DFT results

We ran hybrid DFT (HSE06) on a neutral As monovacancy (V(As)) (site 2 of 6) in ordered In0.125Al0.875As (space group No. 25) (supercell size: 32 atoms) and found that its computed gap between the highest occupied and lowest unoccupied levels is 0.000 eV and its maximum local spin moment is 0.054 μB.

We ran hybrid DFT (HSE06) on Cd4Zn2S3Te3 (space group No. 8) and found that its ΔEf is -0.62 eV per atom.

We ran hybrid DFT (HSE06) on the (110) face of HfTa2Mn3 (space group No. 123) (film 8.6 angstroms in thickness) and found that its E_vac − EF is 4.56 eV.

When Pt5Al (space group P4/mmm) is calculated with hybrid DFT (HSE06), the computed Eg is 0.00 eV.

When ordered AgAl0.5Ga0.5ClBr3 (space group No. 1) is calculated with hybrid DFT (HSE06) (remark: doubtful: the cell may not be fully relaxed), the V/N is 35.0 Å3/atom.

When a Zn-on-Ag substitution (Zn(Ag)) (site 2 of 6) in Ag3Al5 (space group No. 156) (dopant: Zn, 5.56%) is calculated with DFT (r2SCAN), the DOS near EF (about ±0.4 eV) is 0.335 states/eV per atom.

When a neutral Se monovacancy (V(Se)) (site 2 of 4) in RbCrSnSe4 (space group No. 6) (supercell size: 28 atoms, reference: pure elements) is calculated with hybrid DFT (HSE06) (remark: doubtful: it includes the strain energy of another functional's geometry), the formation energy E_f is 1.89 eV.

We ran DFT (r2SCAN) on a W-on-Cu substitution (W(Cu)) in orthorhombic SrCuO2 (site fraction 1/8) and found that its unit-cell edge length a is 3.625 Å, its unit-cell parameter b is 16.11 Å, its lattice constant c is 4.051 Å, its mean dopant–neighbour distance over the 4 closest atoms is 1.874 Å and its change in average atomic volume is 3.710 %.

When Ti2Pt2Se7Te (space group Pm) is calculated with DFT (r2SCAN), the DOS near EF (about ±0.4 eV) is 0.335 states/eV per atom.

We ran TPSSh on a neutral S-on-Sn antisite (S(Sn)) in Pb3SnS4 (space group No. 2) (supercell size: 32 atoms) and found that its computed largest energy gap near the Fermi level is 1.118 eV and its computed gap between the highest occupied and lowest unoccupied levels is 1.118 eV.

We ran DFT (PBEsol) on the (101) face of Ti4SiBi2 (space group No. 140) (film 11.1 angstroms in thickness) and found that its DOS near EF (about ±0.2 eV) is 1.096 states/eV per atom.

When MnCd7As16 (space group No. 5) (two widely spaced dopants) is calculated with AK13, the net spin magnetisation per cell is 10 μB and the maximum local spin moment is 4.475 μB.